First-principles data

Within ωB97M-V//r2SCAN+rVV10, the reaction O-[C5H15N2Si]* + HfCl4 → O-HfCl3* + [C5H15N2Si]Cl at a full inhibitor layer of tris(dimethylamino)(methyl)silane (bound by SiMe(NMe2)3 + H* → SiC5H15N2* + C2H7N; 1.4 per nm²), less one molecule per cell, on amorphous SiO2 surface bearing 4.1 OH groups per nm² (surface cell area 1.45 nm²) (remark: not checked against measurements; one patch of a glass that a learned potential made; the slab has a lower form) is found to have a transition-state energy (relative to the separated reactants) of 0.22 eV, an activation barrier (from the adsorbed state) of 1.81 eV, a reaction energy (from the separated reactants to the adsorbed products) of -0.67 eV and a reaction energy (from the separated reactants to the separated products) of 0.53 eV.
A Se_O center in IGZO (InGaZnO4) (No. 10) (Ga and Zn ordered in rows, charge +1, spin 1/2, on the O site with 2 Ga and 2 Zn at a mean 2.03 Å, about Cs symmetry, nucleus: Zn with 4 O at 1.90 to 2.03 Å and 1 Se at 2.51 Å, 2.51 Å from the atom with the most spin) was studied in r2SCAN on HSE06 geometries (remark: this charge is never the stable one; the isotropic part lacks core polarization), where its isotropic ⁶⁷Zn hyperfine coupling a equals -23.1 MHz and its axial ⁶⁷Zn hyperfine coupling b (A∥ = a + 2b) equals 6.17 MHz.
perovskite CaTiO3 with 7 Zr for Ti in 8 formula units (one quasi-random cell, stress-free, space group P-1, pseudocubic axes a ≤ b ≤ c) was studied in r2SCAN+rVV10 (remark: this method missed its lab check), where its soft-mode frequency along a equals 64 cm-1, its soft-mode frequency along b equals 104 cm-1, its soft-mode frequency along c equals 104 cm-1, its soft-mode share of the ionic permittivity along a equals 0.13, its soft-mode share of the ionic permittivity along b equals 0.19 and its soft-mode share of the ionic permittivity along c equals 0.22.
Within ωB97M-V//ωB97X-D3(BJ), the gas-phase dissociation FNO2⁺ (in loosely held pieces) → FNO⁺ (as loosely held pieces) + O (remark: not checked against measurements) is found to have a dissociation energy at 0 K of 2.79 eV.